Within DFT (LDA), Sb₃GaSe₃STe₂ (Cm) (remark: doubtful: it includes the strain energy of another functional's geometry) is found to have an energy of mixing from Sb3GaSe4Te2 and Sb3GaS4Te2 in the Cm structure of 4.176 meV/atom. Sb₃GaSeS₃Te₂ (Cm) was studied in SevenNet-0 (machine-learned potential) (remark: doubtful: it includes the strain energy of another functional's geometry), where its energy of mixing from Sb3GaSe4Te2 and Sb3GaS4Te2 in the Cm structure equals 8.465 meV/atom.